Calculated properties

Calculations on Al<sub>2</sub>FeLa<sub>3</sub>O<sub>9</sub> (P4/mmm) with GGA-PBEsol (remark: doubtful) yield a magnetic moment per atom of 0.17 μB per atom.

With GGA-PBEsol, we obtain for O<sub>4</sub>TiV (Pnc2) a magnetic moment per atom of 0.17 μB per atom.

Calculations on B2 TiAu (Pm-3m) with TPSS yield a magnetic moment per atom of 0.50 μB per atom.

Calculations on FeCoNi2 (Pmm2) (+0.5% uniaxial strain along [001]) with GGA-PBE yield a magnetic moment per atom of 1.43 μB per atom.